DFT results

Calculations on non-crystalline Hf–Sr–O (27 at.% Hf, 9.5 at.% Sr and 63.5 at.% O) with r²SCAN+rVV10 (remark: a learned potential made the glass) yield a mass density of 8.077 g cm⁻³, a Young modulus of 116.540 GPa, a cation coordination number (mean) of 6.388, an average bond length of 2.234 angstrom and a formation energy E_f of -3.652 eV/atom. With r²SCAN+rVV10, we obtain for non-crystalline Si–Zr–Hf–Al–O–N (11.3 at.% Si, 10.2 at.% Zr, 9.1 at.% Hf, 7.2 at.% Al, 43 at.% O and 19.3 at.% N) (remark: a learned potential made the glass) a mass density of 5.482 g cm⁻³, a Young modulus of 140.474 GPa, a cation coordination number (mean) of 5.179, an average bond length of 1.990 angstrom and a formation energy E_f of -2.725 eV/atom. With r²SCAN+rVV10, we obtain for amorphous As42Te39Se19 (remark: a learned potential made the glass) a mass density of 5.137 g cm⁻³, a Young modulus of 18.706 GPa, a ⟨CN⟩ of 2.460, an average bond length of 2.583 angstrom and a formation energy E_f of 0.073 eV/atom. Calculations on non-crystalline Zr–Ta–O (26.2 at.% Zr, 6.1 at.% Ta and 67.7 at.% O) with r²SCAN+rVV10 (remark: a learned potential made the glass) yield a mass density of 6.181 g cm⁻³, a Young modulus of 129.367 GPa, a cation coordination number (mean) of 6.495, an average bond length of 2.115 angstrom and a formation energy E_f of -3.537 eV/atom. Calculations on amorphous Sb48Ge16Se20Te16 with r²SCAN+rVV10 (remark: a learned potential made the glass) yield a mass density of 5.659 g cm⁻³, a Young modulus of 26.988 GPa, a ⟨CN⟩ of 2.897, an average bond length of 2.744 angstrom and a formation energy E_f of 0.012 eV/atom. With r²SCAN+rVV10, we obtain for amorphous Ta70Bi30 oxide (remark: a learned potential made the glass) a mass density of 8.014 g cm⁻³, a Young modulus of 76.941 GPa, a cation coordination number (mean) of 5.731, an average bond length of 2.081 angstrom and a formation energy E_f of -2.654 eV/atom. Calculations on non-crystalline Hf–Ba–O (24.2 at.% Hf, 13.6 at.% Ba and 62.1 at.% O) with r²SCAN+rVV10 (remark: a learned potential made the glass) yield a mass density of 7.695 g cm⁻³, a Young modulus of 89.048 GPa, a cation coordination number (mean) of 6.480, an average bond length of 2.367 angstrom and a formation energy E_f of -3.586 eV/atom. Calculations on non-crystalline Hf₂₅Zr₅.₇Si₂.₇O₆₆.₇ with r²SCAN+rVV10 (remark: a learned potential made the glass) yield a mass density of 8.324 g cm⁻³, a Young modulus of 142.001 GPa, a cation coordination number (mean) of 6.235, an average bond length of 2.086 angstrom and a formation energy E_f of -3.656 eV/atom. Calculations on non-crystalline Hf–Sc–O (18.5 at.% Hf, 17.8 at.% Sc and 63.7 at.% O) with r²SCAN+rVV10 (remark: a learned potential made the glass) yield a mass density of 7.02 g cm⁻³. Calculations on non-crystalline Zn–Zr–Ga–O (30 at.% Zn, 9.3 at.% Zr, 4.9 at.% Ga and 55.8 at.% O) with r²SCAN+rVV10 (remark: a learned potential made the glass) yield a mass density of 5.433 g cm⁻³, a Young modulus of 99.392 GPa, a cation coordination number (mean) of 4.672, an average bond length of 2.014 angstrom and a formation energy E_f of -2.164 eV/atom. Calculations on non-crystalline Sn₁₆.₇Si₁₀Ge₆.₇O₆₆.₇ with r²SCAN+rVV10 (remark: a learned potential made the glass) yield a mass density of 4.74 g cm⁻³. With r2SCAN, we obtain for a-TiTaNi (atomic ratio Ti:Ta:Ni = 59:33:8) (remark: a learned potential made the glass) a mass density of 9.006 g cm⁻³, a ⟨CN⟩ of 12.382, an average bond length of 2.900 angstrom and a formation energy E_f of 0.077 eV/atom.